Calculated properties

When TiNbCd8 (space group P4/m) is calculated with HSE06, the computed E<sub>gap</sub> is 0.0 eV. We ran PBEsol on Fe<sub>3</sub>CoMnNi (space group P4mm) (+1.6% equibiaxial strain in (001)) and found that its computed E<sub>gap</sub> is 0.0 eV. We ran HSE06 on In<sub>7</sub>Te<sub>10</sub> (space group R32) (-0.75% equibiaxial strain in (0001)) and found that its computed E<sub>gap</sub> is 1.8 eV. When ordered In<sub>0.25</sub>Al<sub>0.75</sub>As<sub>0.25</sub>Sb<sub>0.75</sub> (space group Amm2) is calculated with PBEsol, the computed E<sub>gap</sub> is 0.3 eV. We ran HSE06 on Ag<sub>2</sub>SnSSe<sub>2</sub> (space group Cmc2<sub>1</sub>) ([010], [100] shear strain component = +2.25%) and found that its computed E<sub>gap</sub> is 0.9 eV. When ordered AlAs<sub>0.4</sub>Sb<sub>0.6</sub> (space group R-3m) (under uniaxial strain of -1% in the [0001] direction) is calculated with PBEsol, the computed E<sub>gap</sub> is 0.0 eV. We ran HSE06 on TaRuCoGa (space group P-42m) and found that its computed E<sub>gap</sub> is 0.0 eV. We ran vdW-DF-cx+U on GdCu<sub>2</sub>O<sub>4</sub> (space group I4<sub>1</sub>/a) and found that its computed E<sub>gap</sub> is 0.0 eV.